Computed values

Q: What does r²SCAN give for Sc3PdGa2 (P4/mmm)?
A: The computed band gap is 0.00 eV.

Q: What does r²SCAN give for Mg<sub>3</sub>NiIn<sub>3</sub>Ge<sub>2</sub> (P-62m)?
A: The computed band gap is 0.00 eV.

Task: estimate the HSE06 result for Ti<sub>3</sub>Rh<sub>4</sub>As<sub>4</sub> (Pm).
Answer: computed band gap 0.00 eV

Task: estimate the r²SCAN result for NiRh<sub>3</sub>Zn<sub>2</sub> (Cmmm).
Answer: computed band gap 0.00 eV

Task: estimate the HSE06 result for Ba<sub>5</sub>SrLa<sub>2</sub>Fe<sub>4</sub>O<sub>15</sub> (Cc).
Answer: computed band gap 3.89 eV

Task: estimate the HSE06 result for As<sub>2</sub>I<sub>4</sub> (diarsenic tetraiodide) (P-1).
Answer: computed band gap 2.04 eV

Q: What does HSE06 give for NH<sub>4</sub>Al(BH<sub>4</sub>)<sub>4</sub> (ammonium aluminium borohydride) (Fddd)?
A: The computed band gap is 8.00 eV.

Q: What does r²SCAN give for CsK<sub>2</sub>AuO<sub>2</sub> (Pnma)?
A: The computed band gap is 2.57 eV.

Q: What does HSE06 give for Tl3Ca2UTe6 (#12)?
A: The computed band gap is 0.59 eV.

Task: estimate the GW (G0W0 from r2SCAN) result for Sr<sub>2</sub>ZrGeO<sub>6</sub> (Fm-3m).
Answer: computed band gap 6.62 eV

Task: estimate the HSE06 result for RbIn(SO<sub>4</sub>)<sub>2</sub> (C2/m).
Answer: computed band gap 6.02 eV

Q: What does HSE06 give for CsNiP (P-1)?
A: The computed band gap is 0.00 eV.